{"formula": "bismuth triselenide", "case": "sheet, biaxial in-plane strain ε = +3%", "xc": "PBE", "electron affinity (EA) [eV]": 5.5}
{"formula": "VSe2", "case": "sheet", "xc": "HSEsol", "electron affinity (EA) [eV]": 5.2}
{"formula": "SnPtSe4", "case": "sheet, biaxial in-plane strain ε = +2%", "xc": "HSE06@PBE", "electron affinity (EA) [eV]": 4.5}
{"formula": "HfSnSeS3", "case": "sheet", "xc": "revPBE", "electron affinity (EA) [eV]": 6.1}